Calculated properties

PBEsol ΔSCF on r2SCAN+rVV10 geometries predicts that an F atom (in F5Mo; bonded to Mo, and to 2 La of the surface; F-Mo 1.93 Å, F-surface La 2.84 to 2.87 Å; one of 2 alike) of reacted MoF6 (split into F5MoO (with O from the slab, on La) and F (on La)) on hexagonal La2O3 with a bare (0001) surface (adsorbed at a surface density of 0.83 × 10¹⁴ per cm²) (remark: its lab check passed, but had no case like this; other products may be lower; a little less sure, as it converged slowly) has a F 1s binding energy (referenced to the vacuum level of the adsorbate-free surface, calibrated to one measured line) of 690.76 eV. RPBE ΔSCF on r2SCAN+rVV10 geometries predicts that an F atom (bonded to Al of the surface; one of 2 alike) of reacted F2 (split into 2 × F (on Al)) on clean Al(111) surface (adsorbed at a surface density of 0.91 × 10¹⁴ per cm²) (remark: its lab check passed, but had no case like this; other products may be lower) has a BE(F 1s) relative to the Fermi edge with single-line experimental calibration of 683.77 eV. PBEsol ΔSCF on r2SCAN+rVV10 geometries predicts that an F atom (in F3Si; bonded to Si, and to Ti of the surface) of reacted SiF4 (split into F3Si (on O and Ti) and F (on Ti)) on clean (101)-oriented anatase-type TiO2 surface (adsorbed at a surface density of 0.86 × 10¹⁴ per cm²) (remark: its lab check passed, but had no case like this; other products may be lower) has a F 1s binding energy (referenced to the vacuum level of the adsorbate-free surface, calibrated to one measured line) of 692.61 eV. PBEsol ΔSCF on r2SCAN+rVV10 geometries predicts that an F atom (bonded to Si) of intact adsorbed SiF2 on bare TiSi2 (001) substrate (C54 phase) (adsorbed at a surface density of 0.64 × 10¹⁴ per cm²) (remark: its lab check passed, but had no case like this; the thin slab distorts; the surface is metastable, as it has a lower form; a bond of the surface opens) has a BE(F 1s) relative to the Fermi edge with single-line experimental calibration of 685.95 eV. HSE06 ΔSCF on r2SCAN+rVV10 geometries gives an F atom (bonded to C; one of 2 alike) of intact adsorbed CF2 on clean AlN(10-10) (adsorbed at a surface density of 1.08 × 10¹⁴ per cm²) (remark: its lab check passed, but had no case like this; at best metastable, as a reacted form is lower) a F 1s binding energy (referenced to the vacuum level of the adsorbate-free surface, calibrated to one measured line) of 690.61 eV. r2SCAN ΔSCF on HSE06 geometries gives an added F atom (bonded to 1 Si at 1.61 Å; 0.6 Å into the amorphous SiO2 from the interface) at a Si dangling bond (backed by three Si, a model of the Pb1 centre) with added F (charge 0; at the interface) in a stack of (001)Si/SiO2 structure (remark: atoms' shifts narrowly missed their lab check; one small model of the interface) a F 1s peak position in binding energy (zero at the Si VBM, one-point experimental calibration) of 685.32 eV. PBEsol ΔSCF on r2SCAN+rVV10 geometries gives an F atom (bonded to 2 Hf of the surface) of reacted F2 (split into 2 × F (on Hf)) on hydroxylated m-HfO2(-111) with 2.3 terminal OH, 2.3 bridging OH and 2.3 H2O per nm² (adsorbed at a surface density of 0.76 × 10¹⁴ per cm²) (remark: its lab check passed, but had no case like this; other products may be lower) a F 1s binding energy (referenced to the vacuum level of the adsorbate-free surface, calibrated to one measured line) of 689.23 eV. RPBE ΔSCF on r2SCAN+rVV10 geometries gives an F atom (bonded to Ir of the surface) of the adsorbed product of the step WF6 → WF5* + F* on clean Ir(111) surface (adsorbed at a surface density of 0.98 × 10¹⁴ per cm²) (remark: its lab check passed, but had no case like this; the product may have lower forms) a BE(F 1s) relative to the Fermi edge with single-line experimental calibration of 681.87 eV. PBEsol ΔSCF on r2SCAN+rVV10 geometries predicts that an F atom (bonded to Si of the surface; F-surface Si 1.60 Å) of reacted F2 (split into 2 × F (on Si)) on (111) face of silicon whose topmost atoms each carry a single chlorine atom (adsorbed at a surface density of 0.87 × 10¹⁴ per cm²) (remark: other products may be lower) has a F 1s binding energy (referenced to the vacuum level of the adsorbate-free surface, calibrated to one measured line) of 690.44 eV. HSE06 ΔSCF on r2SCAN+rVV10 geometries gives an F atom (bonded to Si of the surface) of reacted BF3 (split into BF2 (on Ge) and F (on Si)) on p(2×2) asymmetric-dimer phase of clean Si0.5Ge0.5(100) (adsorbed at a surface density of 0.82 × 10¹⁴ per cm²) (remark: its lab check passed, but had no case like this; one random arrangement of the alloy; other products may be lower) a F 1s binding energy (referenced to the vacuum level of the adsorbate-free surface, calibrated to one measured line) of 690.21 eV. HSE06 ΔSCF on r2SCAN+rVV10 geometries predicts that an F atom (in F4W; bonded to W, and to Zr of the surface; F-W 1.99 Å, F-surface Zr 2.26 Å) of the adsorbed product of the step WF5* → WF4* + F* (earlier: WF6 dissociates at its bond to F) on pristine (-111) facet of m-ZrO2 (adsorbed at a surface density of 0.75 × 10¹⁴ per cm²) (remark: its lab check passed, but had no case like this; the product may have lower forms) has a F 1s binding energy (referenced to the vacuum level of the adsorbate-free surface, calibrated to one measured line) of 690.75 eV.